Simulation summary

compound & symmetry & theory & result \\
\hline
GaAlFe6Ge4 & No. 71 & DFT-HSE06 & density of states within about 0.4 eV of the Fermi level 0.342 states/eV per atom; spin polarisation near the Fermi level -5.96 %; largest spin moment on one atom 2.800 μB; energy of mixing from Fe3GaGe2 and Fe3AlGe2 in the P6/mmm structure 0.571 meV/atom \\
Zn4Mg2SeS4Te & No. 143 & DFT-PBEsol & hole mass (harmonic mean over directions) 0.377 m_e; shear modulus (Hill average) 23.69 GPa; Young's modulus (Hill average) 63.11 GPa; elastic constant C11 98.95 GPa; elastic constant C12 51.01 GPa; elastic constant C13 40.65 GPa \\